Simulation summary

PBEsol predicts that Rh self-diffusion along the coincidence interface of Rh(111) with N-terminated WC-type TaN(0001) (commensurate 16:13 interface supercell, rotated 13.9°, TaN strained 1.5%/1.5%) (remark: the same calculation in r2SCAN missed its lab check; an idealized interface) has an activation energy for Rh vacancy migration along [-101] of 1.89 eV and an activation energy for Rh vacancy migration along [1-21] of 1.89 eV.